According to r2SCANh, KBa15Sr7GdAs16 in P1 has a formation energy of -1.29 eV/atom.
According to r2SCAN, MnPtAu in Imm2 has a calculated band gap of 0.00 eV.
At the HSEsol level, LaCu16Hg7AlSi7Te32 in P-42m shows a density of 6.39 g/cm³ and an energy above competing phases of 50 meV/atom.
At the r2SCAN level, Na2YIr4Si4 in I4/mmm shows a bulk modulus of 92 GPa.
According to the study of adsorption in HSE06+D4 (starting from r2SCAN+rVV10's structures), the (100) CoSbAs surface in P2_1/c has an adsorption energy of H by HSE06+D4 of -0.28 eV.
At the r2SCAN+rVV10 level, ordered Mg0.4Hg0.2Zn0.4S in C2 shows a magnetic moment of 0.00 μB/atom.
At the r2SCAN level, PtCu8 in P-3m1 shows a volume of 12.0 Å³/atom.
At the r2SCAN level, the (01-12) NaY2BiS2 surface in P-3m1 shows an ionization potential of 3.46 eV.